Calculated properties

At the RPBE//r2SCAN+rVV10 level, the reaction O-TaCl2(OH)2* + H2O → O-TaCl(OH)3* + HCl (co-reactant's ligand exchange; following O-H* + TaCl5 → O-TaCl4* + HCl and then O-TaCl4* + H2O → O-TaCl3(OH)* + HCl and then O-TaCl3(OH)* + H2O → O-TaCl2(OH)2* + HCl; the grafted Ta is bonded to one O and one OH of the surface) on α-cristobalite SiO2(101) surface with 4.9 single silanol groups/nm² (simulation cell of area 1.63 nm²) (remark: not checked against measurements) shows an initial-state adsorption energy ΔE_ads (negative if energetically favourable) of -0.34 eV, a ΔE_rxn (separated reactants → separated products) of 0.30 eV, an overall reaction energy at the most favourable site found (isolated reactants → isolated products) of 0.12 eV, a reaction energy ΔEr before product desorption, referenced to the separated reactants of 0.13 eV and a gaseous product desorption energy of 0.17 eV.
At the r2SCAN+rVV10 level, the reaction CCl4(g) → CCl3* + Cl* (dissociative adsorption; CCl3 goes to the As atom and Cl to the Ga atom) at two top atoms that face each other across a trough (bare Ga and bare As) on adsorbate-free GaAs(110) (surface supercell of 1.35 nm²) (remark: not checked against measurements) shows a binding energy before reaction (negative if bound) of -0.45 eV and a reaction energy from separated reactants to product of -1.52 eV.
At the RPBE//r2SCAN+rVV10 level, the reaction Ru(dmbd)(CO)3 → Ru(dmbd)(CO)2* + CO (neutral ligand's displacement; dmbd = 2,3-dimethylbutadiene) on hydroxylated m-HfO2(-111) (2.3 terminal OH nm⁻², 2.3 bridging OH nm⁻²) (surface supercell of 1.31 nm²) (remark: not checked against measurements) shows a binding energy before reaction (negative if bound) of 0.55 eV, a ΔE_rxn from the separated reactants to the separated products of 1.57 eV, a reaction energy from separated reactants to separated products, best site found of 1.54 eV, an energy of the adsorbed products relative to the separated reactants, before desorption of 1.74 eV and a product desorption energy of -0.16 eV.
At the HSE06-D3(BJ)//r2SCAN+rVV10 with a ωB97M-V cluster correction level, the etch step (*N)2(*NH)SiF + H2O(g) → (*N)(*NH)SiF(OH) + *NH (H2O breaking the Si-N back bond (to *N)) on β-Si3N4(0001) with 6.0 F and 6.0 NH per nm² (1.50 nm² cell) (remark: not checked against measurements) shows a binding energy of the reactant to the surface (negative if bound) of -0.38 eV and a product energy relative to the separated reactants of 0.73 eV.